{"formula": "Nb2WS6", "sg": "P-6m2", "case": "under an applied pressure of 0.5 GPa", "xc": "r2SCAN+D3(BJ)", "volumetric strain [%]": -1.154}
{"formula": "scheelite-type CaMoO4", "sg": "I41/a", "case": "at 6 GPa", "xc": "HSE06 hybrid DFT", "volumetric strain [%]": -6.361}
{"formula": "Ge7SiC8", "sg": "R3m", "case": "under an applied pressure of 1 GPa", "xc": "r2SCAN+rVV10", "volumetric strain [%]": -0.917}
{"formula": "Bi2SrO6", "sg": "P-31m", "case": "under an applied pressure of 5 GPa", "xc": "HSE06 hybrid DFT", "volumetric strain [%]": -5.708}
{"formula": "HfOI2", "sg": "R3m", "case": "at 0.5 GPa", "xc": "HSE06+D3", "volumetric strain [%]": -2.071}
{"formula": "IrCo8", "sg": "I4/mmm", "case": "at 16 GPa", "xc": "DFT (PBEsol)", "volumetric strain [%]": -5.596}
{"formula": "Zr2WTi2C5", "sg": "R-3m", "case": "at 12 GPa", "xc": "r2SCAN meta-GGA", "volumetric strain [%]": -4.037}
{"formula": "In7GaSe4S4", "sg": "P3m1", "case": "at 2 GPa", "xc": "HSE06+D3", "volumetric strain [%]": -6.909}
{"formula": "Fe2TeS6", "sg": "P4_2/mnm", "case": "under an applied pressure of 5 GPa", "xc": "r2SCAN meta-GGA", "volumetric strain [%]": -9.972}
{"formula": "GaIn7Sb5As3", "sg": "P3m1", "case": "under an applied pressure of 8 GPa", "xc": "r2SCAN meta-GGA", "volumetric strain [%]": -11.85}
{"formula": "Te", "sg": "R-3", "case": "under an applied pressure of 1 GPa", "xc": "HSE06 hybrid DFT", "volumetric strain [%]": -10.31}
{"formula": "NbTiPbBaO6", "sg": "I4/mmm", "case": "under an applied pressure of 1.5 GPa", "xc": "r2SCAN meta-GGA", "volumetric strain [%]": -0.794}